Computed values

According to DFT-r2SCAN, Be2SnGeAs4 (I-4) (remark: signs depend on the cell's orientation) has a piezoelectric strain constant d14 of -1.7 pC/N, a piezoelectric strain constant d15 of -0.1 pC/N, a piezoelectric strain constant d31 of -0.1 pC/N and a piezoelectric strain constant d36 of -1.8 pC/N.
According to DFT-r2SCAN, Cu₃VSe₂S₂ (Cmm2) (remark: signs depend on the cell's orientation) has a piezoelectric strain constant d15 of 4.9 pC/N, a piezoelectric strain constant d24 of -6.6 pC/N, a piezoelectric strain constant d31 of 1.9 pC/N, a piezoelectric strain constant d32 of -2.7 pC/N and a piezoelectric strain constant d33 of 0.4 pC/N.
According to DFT-r2SCAN, the lutetium titanium oxide Lu₂Ti₂O₇ (P2₁) (remark: signs depend on the cell's orientation) has a piezoelectric strain constant d34 of -2.3 pC/N and a piezoelectric strain constant d36 of 1.9 pC/N.
According to DFT-r2SCAN, Ca2Nb2O7 (P21) (remark: signs depend on the cell's orientation) has a piezoelectric strain constant d34 of -9.4 pC/N and a piezoelectric strain constant d36 of -0.9 pC/N.
According to r2SCAN and HSE06, AgMg₃(CO₃)₄ (C2) (remark: signs depend on the cell's orientation) has a piezoelectric strain constant d14 of 0.2 pC/N, a piezoelectric strain constant d16 of 1.1 pC/N, a piezoelectric strain constant d21 of 0.5 pC/N, a piezoelectric strain constant d22 of 0.3 pC/N, a piezoelectric strain constant d23 of 1.0 pC/N and a piezoelectric strain constant d25 of -0.3 pC/N.
According to DFT-r2SCAN, gittinsite (CaZrSi₂O₇) (remark: signs depend on the cell's orientation) has a piezoelectric strain constant d14 of 6.0 pC/N, a piezoelectric strain constant d16 of 5.0 pC/N, a piezoelectric strain constant d21 of 1.0 pC/N, a piezoelectric strain constant d22 of -0.4 pC/N, a piezoelectric strain constant d23 of -1.5 pC/N and a piezoelectric strain constant d25 of 1.4 pC/N.
At the DFT-r2SCAN level, the magnesium mercury zinc sulfide MgHgZn₂S₄ (I-42m) (remark: signs depend on the cell's orientation) shows a piezoelectric strain constant d14 of 10.1 pC/N and a piezoelectric strain constant d36 of 5.7 pC/N.
At the r2SCAN+rVV10 and r2SCAN level, Tl3SbS3 (R3m) (remark: signs depend on the cell's orientation) shows a piezoelectric strain constant d15 of 18.2 pC/N, a piezoelectric strain constant d22 of -1.6 pC/N, a piezoelectric strain constant d31 of 0.8 pC/N and a piezoelectric strain constant d33 of 6.8 pC/N.
At the r2SCAN+rVV10 and r2SCAN level, AsP5 (Cm) (remark: signs depend on the cell's orientation) shows a piezoelectric strain constant d31 of -1.0 pC/N, a piezoelectric strain constant d32 of 0.4 pC/N, a piezoelectric strain constant d33 of 1.4 pC/N and a piezoelectric strain constant d35 of -0.2 pC/N.
According to r2SCAN+U and HSE06, NiCr₃(PO₄)₄ (Pm) (remark: signs depend on the cell's orientation) has a piezoelectric strain constant d11 of 0.1 pC/N, a piezoelectric strain constant d12 of 0.2 pC/N, a piezoelectric strain constant d13 of 0.0 pC/N, a piezoelectric strain constant d15 of 0.8 pC/N, a piezoelectric strain constant d24 of -2.5 pC/N and a piezoelectric strain constant d26 of 3.5 pC/N.
At the r2SCAN+U level, the calcium tungsten oxide Ca₂W₃O₈ (Cm) (remark: signs depend on the cell's orientation) shows a piezoelectric strain constant d31 of -1.9 pC/N, a piezoelectric strain constant d32 of -0.6 pC/N, a piezoelectric strain constant d33 of 3.1 pC/N and a piezoelectric strain constant d35 of 7.4 pC/N.
At the DFT-r2SCAN level, ZrOSe (P2₁3) (remark: signs depend on the cell's orientation) shows a piezoelectric strain constant d14 of -5.7 pC/N.
At the r2SCAN+rVV10 and r2SCAN level, Ba₂MgSbAs (Cmc2₁) (remark: signs depend on the cell's orientation) shows a piezoelectric strain constant d15 of -3.6 pC/N, a piezoelectric strain constant d24 of -16.4 pC/N, a piezoelectric strain constant d31 of -4.2 pC/N, a piezoelectric strain constant d32 of -27.4 pC/N and a piezoelectric strain constant d33 of 42.0 pC/N.
According to r2SCAN+rVV10 and r2SCAN, Ag₃Ga₃SiSe₈ (P-4) (remark: signs depend on the cell's orientation) has a piezoelectric strain constant d14 of 11.7 pC/N, a piezoelectric strain constant d15 of -4.3 pC/N, a piezoelectric strain constant d31 of 0.4 pC/N and a piezoelectric strain constant d36 of 4.2 pC/N.
According to r2SCAN+rVV10 and r2SCAN, Cu₂SiTe₃ (Cc) (remark: signs depend on the cell's orientation) has a piezoelectric strain constant d31 of -0.8 pC/N, a piezoelectric strain constant d32 of -1.2 pC/N, a piezoelectric strain constant d33 of 2.9 pC/N and a piezoelectric strain constant d35 of -0.6 pC/N.
At the DFT-r2SCAN level, CuGaSeS (I2₁2₁2₁) (remark: signs depend on the cell's orientation) shows a piezoelectric strain constant d14 of 0.6 pC/N, a piezoelectric strain constant d25 of 0.0 pC/N and a piezoelectric strain constant d36 of 0.5 pC/N.
At the r2SCAN+rVV10 and r2SCAN level, the cadmium zinc selenide Cd₄ZnSe₅ (R3m) (remark: signs depend on the cell's orientation) shows a piezoelectric strain constant d15 of -6.8 pC/N, a piezoelectric strain constant d22 of -2.3 pC/N, a piezoelectric strain constant d31 of -2.4 pC/N and a piezoelectric strain constant d33 of 4.2 pC/N.
According to r2SCAN and PBEsol+U, Zn2Fe2OTe3 (P-4m2) (remark: signs depend on the cell's orientation) has a piezoelectric strain constant d15 of 18.7 pC/N and a piezoelectric strain constant d31 of -7.6 pC/N.
According to r2SCAN+rVV10 and r2SCAN, the thallium cadmium tin telluride Tl₂CdSnTe₄ (I-42m) (remark: signs depend on the cell's orientation) has a piezoelectric strain constant d14 of 11.0 pC/N and a piezoelectric strain constant d36 of 14.6 pC/N.
According to DFT-r2SCAN, Mg3Al14O24 (Cm) (remark: signs depend on the cell's orientation) has a piezoelectric strain constant d11 of -0.4 pC/N, a piezoelectric strain constant d12 of 0.3 pC/N, a piezoelectric strain constant d13 of 0.0 pC/N, a piezoelectric strain constant d15 of 0.6 pC/N, a piezoelectric strain constant d24 of -0.3 pC/N and a piezoelectric strain constant d26 of 0.7 pC/N.
According to r2SCAN+U and HSE06, the magnesium manganese gallium oxide MgMnGaO₄ (P4₁22) (remark: signs depend on the cell's orientation) has a piezoelectric strain constant d14 of 0.0 pC/N.
According to r2SCAN+U and HSE06, BaCrAsO6 (P312) (remark: signs depend on the cell's orientation) has a piezoelectric strain constant d14 of -0.3 pC/N and a piezoelectric strain constant d22 of -0.6 pC/N.
At the r2SCAN+rVV10 and r2SCAN level, Ba₄SbPO (I4mm) (remark: signs depend on the cell's orientation) shows a piezoelectric strain constant d15 of -0.5 pC/N, a piezoelectric strain constant d31 of -2.1 pC/N and a piezoelectric strain constant d33 of 6.0 pC/N.
According to DFT-r2SCAN, Ge2B2O5 (P1) (remark: signs depend on the cell's orientation) has a piezoelectric strain constant d11 of 0.3 pC/N, a piezoelectric strain constant d12 of 0.6 pC/N, a piezoelectric strain constant d13 of -2.9 pC/N, a piezoelectric strain constant d14 of -4.0 pC/N, a piezoelectric strain constant d15 of -4.5 pC/N and a piezoelectric strain constant d16 of 7.3 pC/N.